Calculations on a parallel bilayer of InSe midway between AbbA BccB and AbbA CaaC stacking (sites lettered from the bottom, anions in capitals) with LDA (remark: not checked against measurements) yield an E − E(AbbA BccB) of 21.16 meV per unit cell and a spacing of the atomic planes bounding the van der Waals gap of 3.035 Å.